a-Al2O3 functionalized with OH at 7.2 groups/nm², surface Al atom (bonded to 5 O, and to O of the adsorbate; 1.9 Å below the adsorbate-free surface's top heavy atom) beside intact adsorbed acetone, adsorbate coverage of 0.90 per nm² / r²SCAN on r²SCAN+rVV10 geometries (remark: one small patch, and a learned potential made the glass; the surface is metastable, as it has a lower form) / Bader charge of Al (ground state) 2.53 e / Bader charge of Al (with the core hole, counting its charge) 2.98 e